Computed values

[HSEsol] dihafnium sulfide (Hf2S) [P63/mmc]: volume per atom = 18.9 Å³/atom
[DFT (r2SCAN)] ordered GaTe0.5S0.5 [R3m]: volume per atom = 22.1 Å³/atom